Simulation summary

LDA predicts that AsI3 (space group R-3, no. 148) has an electron effective mass of 0.40 m_e.
r²SCAN predicts that a sheet of Sn4SeS3 (space group Pm) (1 layer) has an electron effective mass of 0.20 m_e.
r²SCAN gives A-type Y2O3 (space group P-3m1) an electron effective mass of 0.80 m_e.
PBE predicts that Al2Sc3N5 (space group Immm, no. 71) (remark: doubtful) has an electron effective mass of 0.35 m_e.
LDA predicts that an atomically thin sheet of Sn2TiS6 (space group C2/m, no. 12) (1-layer-thick film) has an electron effective mass of 0.63 m_e.
PBEsol predicts that BaNb2O6 (space group P-31m) has an electron effective mass of 2.84 m_e.
PBEsol gives Ga2AlInO6 (space group R3) an electron effective mass of 0.25 m_e.
PBE predicts that Au4BrCl3 (space group Imm2) has an electron effective mass of 1.20 m_e.
PBEsol gives PtCs2Cl3I3 (space group R3m, no. 160) an electron effective mass of 0.79 m_e.
r²SCAN gives Ge3SnSi2N8 (space group Pm, no. 6) an electron effective mass of 0.31 m_e.
PBE gives Ag4Na4Se2TeS (space group I4mm, no. 107) (remark: doubtful: the gap is so narrow that the bands may be inverted) an electron effective mass of 0.07 m_e.
r²SCAN predicts that Ga2Sc2SiO8 (space group C2/m, no. 12) has an electron effective mass of 0.65 m_e.
LDA predicts that Hf2AlRbSO5 (space group Pmmm, no. 47) has an electron effective mass of 0.45 m_e.
PBE predicts that InAl7P4As2Sb2 (space group Cm, no. 8) has an electron effective mass of 0.22 m_e.
vdW-DF-cx gives Rb3CsCl4 (space group Im-3m, no. 229) an electron effective mass of 0.38 m_e.
PBE gives K6SO5 (space group P31m) an electron effective mass of 0.73 m_e.